Formula; System; Method; Remark; Result
In-Ga-Zn oxide (amorphous, 5:1:3 metal atomic ratio); "O atom (bonded to 2 In and 1 Ga; 2.87 Å from the defect) at an O vacancy holding one H (charge +1; as H on metal; the missing O was bonded to 2 In and 1 Zn; nearest metals In at 2.1 Å, In at 2.1 Å, Zn at 2.2 Å, In at 3.2 Å and Zn at 3.2 Å)"; HSE06 on r2SCAN geometries; "such values missed their lab check; a learned potential made the glass"; ¹⁷O quadrupole coupling constant (C_Q) 4.20 MHz
In-Ga-Zn oxide (amorphous, 2:1:2 metal atomic ratio); "O atom (bonded to 2 In and 1 Ga; 2.79 Å from the defect) at an O vacancy (charge +2; the missing O was bonded to 1 In and 3 Zn; nearest metals Zn at 1.8 Å, Zn at 2.7 Å, In at 3.1 Å, Zn at 3.5 Å and Ga at 3.6 Å)"; HSE06 on r2SCAN geometries; "such values missed their lab check; a learned potential made the glass; includes a lasting rearrangement of the glass"; ¹⁷O quadrupole coupling constant (C_Q) 4.95 MHz
In-Ga-Zn oxide (amorphous, 3:2:1 metal atomic ratio); "O atom (bonded to 1 In and 2 Ga; 3.72 Å from the defect) at interstitial H (charge +1; as a hydroxyl; nearest metals Ga at 2.4 Å, Ga at 2.7 Å, In at 2.8 Å, Ga at 3.1 Å and Ga at 3.4 Å)"; DFT (r2SCAN); "such values missed their lab check; a learned potential made the glass"; "¹⁷O quadrupole coupling constant (C_Q) 5.40 MHz; η (EFG) 0.23"
a-InGaZnO4 (cooling rate 270 K/ps); "O atom (bonded to 1 In, 2 Ga and 1 Zn; 2.40 Å from the defect) at an O vacancy (charge +2; the missing O was bonded to 1 Ga and 2 Zn; nearest metals Ga at 2.0 Å, Ga at 3.0 Å, Zn at 3.0 Å, Zn at 3.0 Å and Ga at 3.1 Å)"; LAK on r2SCAN geometries; "such values missed their lab check; a learned potential made the glass; includes a lasting rearrangement of the glass"; ¹⁷O quadrupole coupling constant (C_Q) -3.82 MHz
amorphous ternary oxide containing indium and zinc in a mole ratio of 1 to 5; "O atom (bonded to 4 Zn; 2.78 Å from the defect) at interstitial H (charge +1; as a hydroxyl; nearest metals Zn at 2.4 Å, Zn at 2.4 Å, Zn at 2.4 Å, Zn at 2.5 Å and Zn at 2.5 Å)"; DFT (r2SCAN); "such values missed their lab check; a learned potential made the glass"; "¹⁷O quadrupole coupling constant (C_Q) -3.31 MHz; η (EFG) 0.66"
amorphous ternary oxide containing gallium and zinc in a mole ratio of 1 to 2; "O atom (bonded to 1 Ga and 3 Zn; 2.76 Å from the defect) at an O vacancy holding one H (charge -1; as H on metal; the missing O was bonded to 2 Ga and 1 Zn; nearest metals Zn at 1.6 Å, Ga at 1.8 Å, Zn at 3.0 Å, Ga at 3.2 Å and Zn at 3.3 Å)"; LAK on r2SCAN geometries; "such values missed their lab check; a learned potential made the glass; metals trap two of the electrons, and in HSE06 such forms are almost never as stable as charge +1"; ¹⁷O quadrupole coupling constant (C_Q) -2.78 MHz
amorphous ternary oxide containing indium and zinc in a mole ratio of 1 to 3; "O atom (bonded to 3 Zn; to 4 Zn without the defect; 1.49 Å from the defect) at interstitial H (charge -1; as a hydroxyl; nearest metals Zn at 2.3 Å, Zn at 2.3 Å, Zn at 2.4 Å, Zn at 2.5 Å and Zn at 2.7 Å)"; LAK on r2SCAN geometries; "such values missed their lab check; a learned potential made the glass; it may ionize in a larger cell; metals trap two of the electrons, and in HSE06 such forms are almost never as stable as charge +1; includes a lasting rearrangement of the glass"; ¹⁷O quadrupole coupling constant (C_Q) 2.93 MHz
amorphous In-Ga oxide (In:Ga = 1:2); "O atom (bonded to 1 In and 2 Ga; to 2 In and 2 Ga without the defect; 3.05 Å from the defect) at an O vacancy holding one H (charge +1; as H on metal; the missing O was bonded to 4 In; nearest metals In at 2.1 Å, In at 2.2 Å, In at 2.3 Å, Ga at 3.3 Å and In at 3.6 Å)"; HSE06 on r2SCAN geometries; "such values missed their lab check; a learned potential made the glass"; ¹⁷O quadrupole coupling constant (C_Q) 3.55 MHz
In-Ga-Zn oxide (amorphous, 2:1:1 metal atomic ratio); "O atom (of a hydroxyl; neighbours Ga at 2.03 Å (which has 5 O), In at 2.30 Å (4 O); H at 0.980 Å; 0.98 Å from the defect) at interstitial H (charge -1; as a hydroxyl; nearest metals Ga at 2.4 Å, Ga at 2.7 Å, In at 2.7 Å, Ga at 2.8 Å and Ga at 3.1 Å)"; HSE06 on r2SCAN geometries; "such values missed their lab check; a learned potential made the glass; the structure isn't a minimum in HSE06; it may ionize in a larger cell; metals trap two of the electrons, and in HSE06 such forms are almost never as stable as charge +1; the sign means little, as η is near 1"; "¹⁷O quadrupole coupling constant (C_Q) 5.43 MHz; η (EFG) 0.91"
amorphous ternary oxide containing indium and gallium in a mole ratio of 3 to 1; O atom (bonded to 2 In and 2 Ga at 1.86 to 2.55 Å), undefected host, quenched structure no. 2; HSE06 on r2SCAN geometries; "such values missed their lab check; a learned potential made the glass"; ¹⁷O quadrupole coupling constant (C_Q) 4.79 MHz
In-Ga-Zn oxide (amorphous, 1:3:2 metal atomic ratio); O atom (bonded to 3 Ga and 1 Zn at 1.93 to 2.09 Å), undefected host, quenched structure no. 2; LAK on r2SCAN geometries; "such values missed their lab check; a learned potential made the glass; the sign means little, as η is near 1"; ¹⁷O quadrupole coupling constant (C_Q) 1.64 MHz
amorphous ternary oxide containing indium and zinc in a mole ratio of 5 to 1; O atom (bonded to 1 In and 3 Zn at 1.98 to 2.22 Å), undefected host, quenched structure no. 2; DFT (r2SCAN); "such values missed their lab check; a learned potential made the glass"; "¹⁷O quadrupole coupling constant (C_Q) -3.05 MHz; η (EFG) 0.39"